Task: estimate the r²SCAN+rVV10 result for Rb3Ag2NpBr9 (P-3m1).
Answer: electron DOS effective mass 7.8 mₑ, effective conduction band density of states (300 K) 5.5e+20 cm^-3, energy difference from the first conduction band to the next with the same spin 0.00 eV, effective mass (holes) 2.2 mₑ, m*_DOS,h 2.9 mₑ and effective density of states for holes at room temperature 1.3e+20 cm^-3